Calculated properties

crystal & symmetry & measured & theory & result \\
\hline
Ta$_{2}$MoB$_{2}$ & #127 & - & DFT (PBE) & calculated density 13.01 g/cc; formation energy with respect to competing phases -52 meV per atom; atomisation energy per atom 7.73 eV per atom; electronic density of states at the Fermi level N(E$_{F}$) 0.23 per eV per atom \\
Ba4Nb2O9 & Imm2 & - & DFT (r2SCAN) & calculated density 5.62 g/cc; atomisation energy per atom 6.23 eV per atom \\
MoNi$_{6}$Zn & #25 & - & DFT (r2SCAN) & calculated density 9.46 g/cc; formation energy with respect to competing phases 55 meV per atom; atomisation energy per atom 4.43 eV per atom; electronic density of states at the Fermi level N(E$_{F}$) 0.74 per eV per atom \\
LaSmAl & #62 & - & DFT (r2SCAN) & calculated density 5.97 g/cc; electronic density of states at the Fermi level N(E$_{F}$) 1.047 per eV per atom \\
LiYSiO$_{4}$ & #43 & - & DFT (r2SCAN) & calculated density 3.67 g/cc; atomisation energy per atom 6.27 eV per atom \\
BaMg2P2 & I4/mmm & - & r2SCAN+rVV10 & calculated density 3.45 g/cc; formation energy with respect to competing phases 27 meV per atom; atomisation energy per atom 3.70 eV per atom \\
Na$_{2}$PS$_{3}$ & #12 & - & DFT (r2SCAN) & calculated density 2.11 g/cc; formation energy with respect to competing phases -51 meV per atom; atomisation energy per atom 3.41 eV per atom \\
Li2ICl & P-4m2 & - & DFT (r2SCAN) & calculated density 2.80 g/cc; formation energy with respect to competing phases 32 meV per atom; atomisation energy per atom 3.13 eV per atom \\
lead tin fluoride & #11 & PbSnF4 (tetragonal, P4/nmm): density 6.57 g/cm³ (X-ray density) & DFT (r2SCAN) & calculated density 6.70 g/cc; atomisation energy per atom 4.04 eV per atom \\
CeTa2Si2N & P4/mmm & - & DFT (PBE) & calculated density 9.48 g/cc; atomisation energy per atom 6.69 eV per atom; electronic density of states at the Fermi level N(E$_{F}$) 1.08 per eV per atom \\
Ba2LaGaS5 & Ima2 & - & r2SCAN+rVV10 & calculated density 4.67 g/cc; formation energy with respect to competing phases -8 meV per atom; atomisation energy per atom 5.11 eV per atom \\
copper pyrophosphate & #12 & Cu2P2O7 (C2/c): density 4.15 g/cm³ & DFT (PBEsol) & calculated density 3.21 g/cc \\